Simulation summary

Task: estimate the DFT (HSE06) result for rutile manganous fluoride.
Answer: band gap of the HSE06 run from which G0W0 starts 4.77 eV